compound & symmetry & case & theory & computed lowest direct band-gap energy E$_{dir}$ [eV] \\
\hline
ZrHfO4 & I-4m2 & (100) surface, 8.1 Å film & HSE06@PBE & 6.224 \\